formula; symmetry; case; method; remark; work function Φ [eV]
intermetallic Sc₂NiGa (1 1 0); #123; d_slab = 6.8 Å; DFT-LDA; -; 4.00
intermetallic Ti₃Al₇ (1 1 0); #12; d_slab = 7.5 Å; HSE06 hybrid DFT; -; 4.05
intermetallic Mn₂Fe₃Al₄; -; (101̄0) slab, approximately 14 Å thick, indexed in the unit cell of the ordered structure; r2SCAN meta-GGA; doubtful; 4.04
LaRh₂B₂N (1 0 0); #139; d_slab = 7.7 Å; DFT (PBEsol); -; 3.90